Simulation summary

- tetragonal Ga$_8$Ag$_4$Sr (I4/mmm): r²SCAN compression modulus 69 GPa
- YZrSn (I4/mmm): r2SCAN+rVV10 compression modulus 79 GPa